4H-SiC (P63mc) with Al on 2.78% of the C sites (1.3×10²¹ cm⁻³), periodic array of neutral dopants, site beside 4 Si (quasi-cubic), at the undoped r2SCAN lattice, site symmetry 3m, no spin-orbit coupling; r2SCAN meta-GGA (remark: not checked against measurements; another form is close in energy, and other methods may prefer it); calculated mean energy of the third-lowest minority-spin impurity band in the gap (above the valence band edge) 1.73 eV; calculated bottom of the third-lowest minority-spin impurity band in the gap (above the valence band edge) 1.43 eV; calculated top of the third-lowest minority-spin impurity band in the gap (above the valence band edge) 1.96 eV; filling of the third-lowest minority-spin impurity band in the gap 19 %; share on Al of the third-lowest minority-spin impurity band in the gap 20 %; share on Al's neighbors of the third-lowest minority-spin impurity band in the gap 31 %
bulk GaN (P63mc) in which silicon occupies 6.25% of the nitrogen positions (impurity density 2.7×10²¹ cm⁻³), periodically repeated neutral dopants, lattice constants fixed at the undoped r2SCAN values, no SOC; TASK on r2SCAN geometries (remark: not checked against measurements; the valence band edge is ill-defined); calculated mean energy of the third-lowest minority-spin impurity band in the gap (above the valence band edge) 1.61 eV; calculated bottom of the third-lowest minority-spin impurity band in the gap (above the valence band edge) 0.83 eV; calculated top of the third-lowest minority-spin impurity band in the gap (above the valence band edge) 2.21 eV; filling of the third-lowest minority-spin impurity band in the gap 39 %; share on Si of the third-lowest minority-spin impurity band in the gap 25 %; share on Si's neighbors of the third-lowest minority-spin impurity band in the gap 33 %